DFT results

formula; symmetry; system; functional; remark; result
Ga3InSTe3; P3m1; under an applied pressure of 0.5 GPa; rVV10; -; volume 30.1 A^3/atom
MgO3Ti; C2/m; -; DFT (LDA); doubtful; me* 1.58 mₑ
Y3ScIr4; P4/mmm; -; hybrid DFT (HSE06); -; E_f -0.98 eV/atom
LiGaSTe; Cc; -; DFT (r2SCAN); doubtful; me* 0.53 mₑ